- LiCuHPS4 [P1]: WC (remark: doubtful: it includes the strain energy of another functional's geometry) formation energy per atom -0.5 eV per atom